First-principles data

When the reaction CH2NH2* → CH2* + NH2* on Ni(111) is calculated with harmonic transition-state theory on RPBE//rev-vdW-DF2, the log₁₀ of the forward rate constant k_f (s⁻¹) at 200 °C is 1.3, the log₁₀ of the forward rate constant k_f (s⁻¹) at 300 °C is 3.4, the log₁₀ of the forward rate constant k_f (s⁻¹) at 400 °C is 4.9 and the log10 of the reverse rate constant in s⁻¹ at 300 °C, per site at unit coverages is 2.5.

We ran PBEsol at r2SCAN's lattice on B on Al's site next to interstitial H in wurtzite AlN in P63mc (charge -1, Cs symmetry) and found that its B–H bond length at the defect is 1.238 Å.

When gaseous AlEt3 (name: triethylaluminium) is calculated with ωB97X-D3(BJ), the Hirshfeld partial charge on aluminum is 0.57 e and the net charge on each ethyl moiety from Hirshfeld population analysis is -0.19 e.

When ZrCl4 adsorbed on bare CoSi2(111), ending in a Si-Co-Si trilayer (coverage 0.91 per nm², intact) is calculated with r2SCAN+rVV10 (remark: at best metastable, as a reacted form is lower in r2SCAN+rVV10), the E_def,surf is 0.23 eV, the deformation energy of the adsorbate is 2.00 eV, the interaction energy of the deformed adsorbate and surface is -3.49 eV, the nonlocal dispersion contribution to the adsorption energy is -0.59 eV, the ΔZPVE upon adsorption is 0.01 eV and the highest normal-mode wavenumber of the adsorbate in the harmonic approximation is 393 cm^-1.